{"compound": "SrSbBiO₆", "space_group": "P312", "method": "DFT (PBEsol)", "lowest q = 0 optical phonon frequency ν_opt (minus sign if imaginary) [cm^-1]": 104.8, "average ε∞": 4.029, "orientationally averaged refractive index in the long-wavelength limit": 2.007, "extraordinary minus ordinary refractive index": -0.293}
{"compound": "Ti", "space_group": "P6/mmm", "system": "-1.5% uniaxial deformation along [0001]", "method": "DFT (r2SCAN)", "lowest q = 0 optical phonon frequency ν_opt (minus sign if imaginary) [cm^-1]": 147.9}
{"compound": "InAlGa2P4", "space_group": "Amm2", "method": "PET-OMAD-S (machine-learned potential)", "lowest q = 0 optical phonon frequency ν_opt (minus sign if imaginary) [cm^-1]": 55.13}
{"compound": "yttrium indium sulfide (Y₂In₂S)", "space_group": "R3̄m", "system": "(0001) plane strained biaxially by -1%", "method": "PET-MAD-S 1.6 (machine-learned potential)", "lowest q = 0 optical phonon frequency ν_opt (minus sign if imaginary) [cm^-1]": 41.88}